Calculated properties

| Formula | Symmetry | System | Method | Remark | Result |
|---|---|---|---|---|---|
| orthorhombic SrTiO₃ | Amm2, orthorhombic | uniaxial [001] strain of +3%, laterally clamped | rigid-ion Morse (force field) | doubtful | energy relative to the unstrained cell 10.00 meV/atom; uniaxial stress, positive in tension 8.571 GPa |
| monoclinic ordered TiGe₀.₅Si₁.₅ | P2/c, monoclinic | ε_biax = -1% in the (001) plane | PET-OMat-S (machine-learned potential) | - | energy relative to the unstrained cell 2.453 meV/atom; mean in-plane stress, positive in tension -2.744 GPa |
| SiC | I-4m2 | +2% biaxial strain in the (001) plane, other dimensions held | PET-OMAD-S (machine-learned potential) | - | energy relative to the unstrained cell 8.646 meV/atom; mean in-plane stress, positive in tension 6.223 GPa |
| orthorhombic ordered Pb₃SnSe₁.₅Te₂.₅ | Amm2, orthorhombic | ε_biax = -0.5% in the (001) plane | PET-OMat-S (machine-learned potential) | - | energy relative to the unstrained cell 0.553 meV/atom; mean in-plane stress, positive in tension -0.543 GPa |
| BC8 Ge | - | ε_biax = +3% in the (110) plane | Tersoff (force field) | - | energy relative to the unstrained cell 15.01 meV/atom; mean in-plane stress, positive in tension 3.722 GPa |
| monoclinic Ti₂NbVN₄ | C2/m, monoclinic | ε_biax = +3.6% in the (001) plane | PET-MAD-S 1.6 (machine-learned potential) | - | energy relative to the unstrained cell 37.30 meV/atom; mean in-plane stress, positive in tension 16.34 GPa |
| monoclinic ordered Zn₃Ga₀.₅Al₁.₅O₆ | Cm, monoclinic | [001] axis strained uniaxially by -1% | MACE-MPA-0 (machine-learned potential) | - | energy relative to the unstrained cell 0.426 meV/atom; uniaxial stress, positive in tension -1.230 GPa |
| monoclinic B₃N₂P | Cm, monoclinic | [010] axis strained uniaxially by -2.4% | PBEsol | - | energy relative to the unstrained cell 8.381 meV/atom; uniaxial stress, positive in tension -14.90 GPa |